{"compound": "BBB(ads) → B2(ads) + B(ads) on Si-terminated NbSi2(10-12)", "method": "RPBE//rev-vdW-DF2", "remark": "not checked against measurements; the surface itself rearranges", "reaction energy E_rxn, non-interacting separate adsorbates [eV]": -0.05}
{"compound": "reaction Ir(acac)* → Ir* + acac* on Ir(211)", "system": "acac: acetylacetonate", "method": "optB88-vdW//rev-vdW-DF2", "remark": "the same calculation in rev-vdW-DF2 missed its lab check; the saddle is mainly another motion than the bond's breaking", "barrier height from the adsorbed reactant to the transition state [eV]": 0.56}
{"compound": "gaseous AsH2(SiMe3)⁺", "system": "doublet, cation of: (trimethylsilyl)arsine", "method": "ωB97X-D3(BJ)", "Hirshfeld charge q(As) [e]": 0.38, "Hirshfeld charge q per single-atom H ligand on the central As [e]": 0.06, "Hirshfeld charge on the trimethylsilyl ligand [e]": 0.51, "Hirshfeld spin population ρ_spin(As)": 0.83, "integrated spin density per monoatomic H ligand of the central As (Hirshfeld partitioning)": 0.03, "Hirshfeld spin population on the trimethylsilyl ligand": 0.12}
{"compound": "single gas-phase pair of neutral Ca and Sn atoms", "system": "lowest electronic state found, relative to the separate atoms", "method": "scalar-relativistic MP2", "remark": "not checked against measurements", "pair potential V(r) at r = 0.3 Å [eV]": 6799.1, "pair potential V(r) at r = 0.35 Å [eV]": 4584.3, "pair potential V(r) at r = 0.4 Å [eV]": 3220.3, "pair potential V(r) at r = 0.45 Å [eV]": 2338.7, "pair potential V(r) at r = 0.5 Å [eV]": 1749.3, "pair potential V(r) at r = 0.6 Å [eV]": 1017.2}
{"compound": "the gas-phase reaction SiCl3OC(CH3)(CHC(CH3)(O)) → CH3CCC(CH3)O + SiCl3OH", "method": "transition-state theory on ωB97M-V//PBE0-D3(BJ) with Lindemann falloff", "remark": "this method missed its lab check on main-group rates", "common logarithm of the gas-phase rate coefficient in s⁻¹ at 300 °C, N2 pressure 100 Pa": -13.5}
{"compound": "hexagonal SiC (4H, P6₃mc) with 3.0×10²¹ Sb atoms/cm³ occupying 6.25% of the Si positions", "system": "periodic array of neutral dopants, site beside 4 C (quasi-cubic), at the undoped r2SCAN lattice, site symmetry 3m", "method": "r2SCAN", "remark": "not checked against measurements; another form is close in energy, and other methods may prefer it", "average Sb nearest-neighbor distance [Å]": 2.044, "minimum nearest-neighbor bond length d_min of Sb [Å]": 2.041, "maximum nearest-neighbor (NN) distance d_max of Sb [Å]": 2.053, "displacement of the Sb atom from its ideal lattice site [Å]": 0.03, "⟨d_NN⟩ of the replaced atom in the pure host [Å]": 1.885, "⟨Δa/a⟩ expected on full cell relaxation [%]": 1.020}
{"compound": "Hf0.5Zr0.5O2:Y,Ta (6.25 and 6.25 cat%, respectively) in the monoclinic P21/c phase", "system": "clamped to the polar phase's (001) plane at +2% biaxial strain, in its own lowest orientation, one quasi-random Hf14Zr14Y2Ta2O64 cell", "method": "r²SCAN+rVV10", "mean q_B(Y) [e]": 2.24, "mean q_B(Hf) [e]": 2.72, "mean q_B(Zr) [e]": 2.68, "mean q_B(Ta) [e]": 3.04, "mean q_B(O) [e]": -1.35}
{"compound": "single gas-phase pair of neutral Cd and La atoms", "system": "lowest electronic state found, head-on collision, by centre-of-mass energy", "method": "scalar-relativistic MP2", "remark": "not checked against measurements", "distance of closest approach r_0 at E = 1 eV [Å]": 2.465, "distance of closest approach r_0 at E = 10 eV [Å]": 1.889, "distance of closest approach r_0 at E = 30 eV [Å]": 1.570, "distance of closest approach r_0 at E = 100 eV [Å]": 1.247, "distance of closest approach r_0 at E = 300 eV [Å]": 0.992, "distance of closest approach r_0 at E = 1000 eV [Å]": 0.733}
{"compound": "indium gallium zinc oxide (InGaZnO4)", "space_group": "P2/m", "system": "(Zn_Ga–Zn_Ga) defect complex, Ga and Zn ordered in rows, charge +1, spin 3/2, about Cs symmetry", "method": "HSE06", "net unpaired spin on all gallium atoms combined [electrons]": -0.02, "net unpaired spin on all indium atoms combined [electrons]": -0.01, "net unpaired spin on all oxygen atoms combined [electrons]": 3.00, "net unpaired spin on all zinc atoms combined [electrons]": 0.03}
{"compound": "hafnium metal (Hf)", "space_group": "P63/mmc", "system": "V_Hf (q = 0) center", "method": "r²SCAN+rVV10 on rescaled r²SCAN geometries", "remark": "not checked against measurements", "defect formation enthalpy ΔH_f [eV]": 2.66, "experiment": "Hf (α (hcp), P63/mmc): vacancy formation energy 2.45 eV"}
{"compound": "otherwise hydrogen-terminated GaN(0001) surface with one substitutional aluminum atom on the nearest same-sublattice top-layer site not bonded to the reaction site", "system": "reaction NH3(g) + CH3* → NH2* + CH4(g) (exchange with a surface group; the molecule's H atom bonds to the surface group's C atom, and the rest of the molecule stays on the surface) at a surface Ga atom, H on three top atoms in four, a neighbouring Ga bears H, 1.05 nm² cell", "method": "ωB97M-V//r²SCAN+rVV10", "remark": "not checked against measurements; includes a rearrangement after desorption", "desorption energy of the gaseous product [eV]": -0.09}
{"compound": "Cp-covered TaSi2(10-12) surface terminated by Si", "system": "2.04 nm² cell", "method": "rev-vdW-DF2", "remark": "the surface itself rearranges", "Φ at 5.4 adsorbates per nm² [eV]": 3.89, "average QTAIM (Bader) charge per adsorbate at 5.4 nm⁻² [e]": -0.72}